{"formula": "Y₂MnC₄", "sg": "No. 72", "xc": "PBE", "ΔH_f [eV/atom]": -0.28}